{"formula": "InB3N2P2", "sg": "Pmm2", "case": "+3% biaxial strain in the (010) plane, other dimensions held", "xc": "mBJ", "median energy of optical transitions [eV]": 2.694}
{"formula": "HfW2O8", "sg": "P-3m1", "xc": "r2SCAN+D3(BJ)", "CBM effective mass [m₀]": 0.83}
{"formula": "LiNbCoAl", "sg": "P4_2/mmc", "xc": "hybrid DFT (HSE06)", "magnetic moment [Bohr magnetons per atom]": 0.20}
{"formula": "Cs2RbTl3I6", "sg": "C2/m", "xc": "PBE0", "computed bandgap [eV]": 4.55}
{"formula": "Mg2HgZnSe3S", "sg": "Cm", "case": "at 4.5 GPa", "xc": "GLLB-SC", "CBM effective mass [m₀]": 0.19}
{"formula": "Ru3RhCo6", "sg": "P3m1", "case": "+1.5% uniaxial strain along [1-100]", "xc": "DFT (r2SCAN)", "computed bandgap [eV]": 0.00}
{"formula": "La4Bi3Te", "sg": "Pmmm", "xc": "DFT (r2SCAN)", "cell volume per atom [Å3/atom]": 36.3}
{"formula": "Y4TiN5", "sg": "I4/m", "xc": "PET-MAD-S 1.6 (machine-learned potential)", "elastic modulus C44 [GPa]": 125.9, "polycrystalline Poisson's ratio ν (Hill average)": 0.188, "speed of sound (longitudinal, polycrystalline) [km s⁻¹]": 7.597, "polycrystalline shear wave velocity [km s⁻¹]": 4.709, "Debye temperature Θ_D from the average sound velocity [K]": 646.5}